First-principles data

Sc₃AsS₃ (Pm-3m, No. 221)
functional: HSE06
calculated direct gap Eg^dir: 0.46 eV
calculated Eg^SOC: 0.39 eV